{"compound": "C2/c BiVO4(010) on P41212 SiO2(001)", "method": "r²SCAN+rVV10 with HSE06 band edges", "VBM of BiVO₄ relative to SiO₂ [eV]": 1.28, "CBM of BiVO₄ relative to SiO₂ [eV]": -3.14}
{"compound": "film of InGaN₂(110) [wurtzite (10-10)] on Ag₃PSe₄(110)", "method": "r²SCAN+rVV10 with HSE06 band edges", "VBM of InGaN₂ relative to Ag₃PSe₄ [eV]": -0.52, "CBM of InGaN₂ relative to Ag₃PSe₄ [eV]": -0.26}
{"compound": "film of Sr₂Ta₂O₇(010) on Ca₂SiO₄(100)", "method": "r²SCAN+rVV10 with HSE06 band edges", "VBM of Sr₂Ta₂O₇ relative to Ca₂SiO₄ [eV]": -0.97, "CBM of Sr₂Ta₂O₇ relative to Ca₂SiO₄ [eV]": -2.54}
{"compound": "Fd-3m Ge(111) on Fm-3m Mg2Si(111)", "method": "r²SCAN+rVV10 with HSE06 band edges", "VBM of Ge relative to Mg₂Si [eV]": 0.51, "CBM of Ge relative to Mg₂Si [eV]": 0.64}
{"compound": "Fm-3m MgO(100) on Pnma SnS(100)", "method": "r²SCAN+rVV10 with HSE06 band edges", "VBM of MgO relative to SnS [eV]": -1.81, "CBM of MgO relative to SnS [eV]": 3.65}
{"compound": "film of AlN(101̄0) on Te₃SeO₈(001)", "method": "r²SCAN+rVV10 with HSE06 band edges", "VBM of AlN relative to Te₃SeO₈ [eV]": 1.08, "CBM of AlN relative to Te₃SeO₈ [eV]": 2.81}
{"compound": "Pnma Sn2S3(001) on Pnma MgB4(100)", "method": "r²SCAN+rVV10 with HSE06 band edges", "VBM of Sn₂S₃ relative to MgB₄ [eV]": -1.51, "CBM of Sn₂S₃ relative to MgB₄ [eV]": -0.96}
{"compound": "film of LaYO₃(100) on Cu₂O(110)", "method": "r²SCAN+rVV10 with HSE06 band edges", "VBM of LaYO₃ relative to Cu₂O [eV]": -2.21, "CBM of LaYO₃ relative to Cu₂O [eV]": 2.20}
{"compound": "film of ZnGeP₂(100) on GaP(100), lattice match 2", "method": "r²SCAN+rVV10 with HSE06 band edges", "remark": "not checked against measurements", "VBM of ZnGeP₂ relative to GaP [eV]": 0.09, "CBM of ZnGeP₂ relative to GaP [eV]": -0.26}
{"compound": "film of FeGa₃(001) on Li₃TaO₄(001)", "method": "r²SCAN+rVV10 with HSE06 band edges", "VBM of FeGa₃ relative to Li₃TaO₄ [eV]": 3.78, "CBM of FeGa₃ relative to Li₃TaO₄ [eV]": -1.45}
{"compound": "film of hexagonal ZnS(101̄0) [4H polytype] on LiF(100)", "method": "r²SCAN+rVV10 with HSE06 band edges", "VBM of ZnS relative to LiF [eV]": 3.79, "CBM of ZnS relative to LiF [eV]": -4.62}
{"compound": "F-43m TmNiSb(110) on Pn-3m Cu2O(110)", "method": "r²SCAN+rVV10 with HSE06 band edges", "remark": "4f levels left out", "VBM of TmNiSb relative to Cu₂O [eV]": 1.43, "CBM of TmNiSb relative to Cu₂O [eV]": -0.14}